Task: estimate the transition-state theory on rev-vdW-DF2//r²SCAN+rVV10 result for SiH3Cl adsorbed on amorphous Si₃N₄ film surface with NH₂ and NH site densities of 4.3 and 4.3 nm⁻², respectively (at a gas pressure of 10 Pa, in a 1.16 nm² simulation cell) (remark: not checked against measurements; one patch of a glass that a learned potential made; the slab has a lower form).
Answer: log10 of the fractional coverage of physisorbed or chemisorbed intact molecules in equilibrium with the gas at 250 °C, not counting reactions -6.1

Q: What does transition-state theory on ωB97M-V//r²SCAN+rVV10 give for 1,2-ethanedithiol adsorbed on methylated a-SiO₂ slab modeling SiOCH, bearing 2.8 Si-CH₃ groups and 1.4 OH groups per nm² (at a gas pressure of 10 Pa, in a 1.45 nm² simulation cell) (remark: not checked against measurements; one patch of a glass that a learned potential made; the slab may have a lower form)?
A: The log10 of the fractional coverage of physisorbed or chemisorbed intact molecules in equilibrium with the gas at 250 °C, not counting reactions is -5.2.

Q: What does transition-state theory on HSE06-D3(BJ)//r²SCAN+rVV10 give for pentakis(dimethylamido)tantalum adsorbed on Cu₂O(100) slab with 5.6 bridge-bonded OH per nm² (native Cu oxide model) (at a gas pressure of 10 Pa, in a 1.43 nm² simulation cell) (remark: not checked against measurements)?
A: The log10 of the fractional coverage of physisorbed or chemisorbed intact molecules in equilibrium with the gas at 250 °C, not counting reactions is -2.9.

Q: What does transition-state theory on r²SCAN+rVV10 give for bis(ethylcyclopentadienyl)ruthenium adsorbed on Ru(0001) slab carrying a complete H adlayer in the fcc hollows (at a gas pressure of 10 Pa, in a 1.01 nm² simulation cell) (remark: not checked against measurements; another reaction may be faster)?
A: The log10 of the fractional coverage of physisorbed or chemisorbed intact molecules in equilibrium with the gas at 250 °C, not counting reactions is -4.5.

Q: What does transition-state theory on HSE06-D3(BJ)//r²SCAN+rVV10 give for H2 adsorbed on a full inhibitor layer of acetylacetone (enol) (bound by Hacac + OH* → C5H7O2* + H2O; 3.1 per nm²) on a-Ta₂O₅ with a surface OH coverage of 4.7 per nm² (at a gas pressure of 10 Pa, in a 1.27 nm² simulation cell) (remark: r2SCAN+rVV10 missed its lab check on layers' densities and losses; one patch of a glass that a learned potential made; the slab has a lower form)?
A: The log10 of the fractional coverage of physisorbed or chemisorbed intact molecules in equilibrium with the gas at 250 °C, not counting reactions is -7.1.

Task: estimate the transition-state theory on rev-vdW-DF2//r²SCAN+rVV10 result for tetrakis(dimethylamido)molybdenum adsorbed on a full inhibitor layer of (dimethylamino)trimethylsilane (bound by SiMe3(NMe2) → SiC5H14N* + ½ H2; 2.0 per nm²), less one molecule per cell, on bare W(110) (1.48 nm² cell, gas at 10 Pa) (remark: not checked against measurements; with estimated vibrations).
Answer: log10 of the fractional coverage of physisorbed or chemisorbed intact molecules in equilibrium with the gas at 250 °C, not counting reactions 0.0

Q: What does transition-state theory on r²SCAN+rVV10 give for bis(cyclopentadienyl)dihydridomolybdenum adsorbed on a-WO₃ with 4.1 OH/nm² (W native oxide model) (at a gas pressure of 10 Pa, in a 1.46 nm² simulation cell) (remark: not checked against measurements; one patch of a glass that a learned potential made)?
A: The log10 of the fractional coverage of physisorbed or chemisorbed intact molecules in equilibrium with the gas at 250 °C, not counting reactions is -1.7.

Q: What does transition-state theory on ωB97M-V//r²SCAN+rVV10 give for H2 adsorbed on OH-terminated a-Al₂O₃ (7.2 groups/nm²) following O–H* + Ru(tmm)(CO)₃(g) → O–Ru(CO)₃(tmm·H)* (at a gas pressure of 10 Pa, in a 1.11 nm² simulation cell) (remark: not checked against measurements; one patch of a glass that a learned potential made; the precursor's own reaction is doubtful; the slab has a lower form)?
A: The log10 of the fractional coverage of physisorbed or chemisorbed intact molecules in equilibrium with the gas at 250 °C, not counting reactions is -7.5.

Task: estimate the transition-state theory on r²SCAN+rVV10 result for (1-ethyl-1,4-cyclohexadiene)(ethylbenzene)ruthenium adsorbed on AlN(0001) fully covered by NH₂ and NH₃ in a 3:1 ratio, one per top Al site (at a gas pressure of 10 Pa, in a 1.00 nm² simulation cell) (remark: not checked against measurements; crowded by its periodic images; the polar slab has an unscreened field).
Answer: log10 of the fractional coverage of physisorbed or chemisorbed intact molecules in equilibrium with the gas at 250 °C, not counting reactions -6.3

Q: What does transition-state theory on optB88-vdW//r²SCAN+rVV10 give for GaCl3 adsorbed on a full inhibitor layer of aniline (bound by aniline → C6H6N* + ½ H2; 2.6 per nm²) on clean molybdenum (110) surface (at a gas pressure of 10 Pa, in a 1.54 nm² simulation cell) (remark: not checked against measurements; with estimated vibrations)?
A: The log10 of the fractional coverage of physisorbed or chemisorbed intact molecules in equilibrium with the gas at 250 °C, not counting reactions is -0.2.

Q: What does transition-state theory on ωB97M-V//r²SCAN+rVV10 give for HfCl4 adsorbed on a full inhibitor layer of pyridine (bound by pyridine + H* → C5H6N*; 1.4 per nm²) on a-TiO₂ with a surface OH coverage of 4.1 per nm² (at a gas pressure of 10 Pa, in a 1.46 nm² simulation cell) (remark: not checked against measurements; one patch of a glass that a learned potential made; the reference layer relaxed to a lower form; with estimated vibrations)?
A: The log10 of the fractional coverage of physisorbed or chemisorbed intact molecules in equilibrium with the gas at 250 °C, not counting reactions is 0.0.

Q: What does transition-state theory on rev-vdW-DF2//r²SCAN+rVV10 give for benzotriazole adsorbed on a-HfO₂ with a surface OH coverage of 6.7 per nm² (at a gas pressure of 10 Pa, in a 1.19 nm² simulation cell) (remark: not checked against measurements; one patch of a glass that a learned potential made)?
A: The log10 of the fractional coverage of physisorbed or chemisorbed intact molecules in equilibrium with the gas at 250 °C, not counting reactions is -1.8.

Task: estimate the transition-state theory on HSE06-D3(BJ)//r²SCAN+rVV10 result for MoO2Cl2 adsorbed on a full inhibitor layer of butylphosphonic acid (bound by BuPO3H2 + H* → PC4H10O3* + H2; 5.1 per nm²), less one molecule per cell, on Si(100)-(2×1) with H-Si-Si-H surface dimers (one H per dimer atom) (at a gas pressure of 10 Pa, in a 1.18 nm² simulation cell) (remark: not checked against measurements; with estimated vibrations).
Answer: log10 of the fractional coverage of physisorbed or chemisorbed intact molecules in equilibrium with the gas at 400 °C, not counting reactions -6.8

Q: What does transition-state theory on rev-vdW-DF2//r²SCAN+rVV10 give for bis(ethylcyclopentadienyl)ruthenium adsorbed on a full inhibitor layer of butanal (bound by butanal → C4H7O* + ½ H2; 5.6 per nm²), less one molecule per cell, on TiN(100) (clean surface) (at a gas pressure of 10 Pa, in a 1.78 nm² simulation cell) (remark: not checked against measurements; with estimated vibrations)?
A: The log10 of the fractional coverage of physisorbed or chemisorbed intact molecules in equilibrium with the gas at 250 °C, not counting reactions is -10.3.

Task: estimate the transition-state theory on HSE06-D3(BJ)//r²SCAN+rVV10 result for tetraisopropoxohafnium adsorbed on wurtzite CoO(0001) with 5.7 bridging OH per nm² (a model of cobalt's native oxide) (1.40 nm² cell, gas at 10 Pa) (remark: not checked against measurements; includes a rearrangement of the surface).
Answer: log10 of the fractional coverage of physisorbed or chemisorbed intact molecules in equilibrium with the gas at 250 °C, not counting reactions 0.0

Task: estimate the transition-state theory on optB88-vdW//r²SCAN+rVV10 result for tricarbonyl(trimethylenemethane)ruthenium adsorbed on a full inhibitor layer of 1-octanethiol (bound by OctSH → C8H17S* + ½ H2; 6.1 per nm²) on bare Cu(111) (1.48 nm² cell, gas at 10 Pa) (remark: not checked against measurements; with estimated vibrations).
Answer: log10 of the fractional coverage of physisorbed or chemisorbed intact molecules in equilibrium with the gas at 250 °C, not counting reactions -10.1

Task: estimate the transition-state theory on rev-vdW-DF2//r²SCAN+rVV10 result for MoO2Cl2 adsorbed on a full inhibitor layer of acetic acid (bound by AcOH + OH* → C2H3O2* + H2O; 4.5 per nm²), less one molecule per cell, on hydroxylated monoclinic ZrO₂(1̄11) with 4.5 bridging OH nm⁻² (at a gas pressure of 10 Pa, in a 1.33 nm² simulation cell) (remark: not checked against measurements; with estimated vibrations).
Answer: log10 of the fractional coverage of physisorbed or chemisorbed intact molecules in equilibrium with the gas at 400 °C, not counting reactions -2.3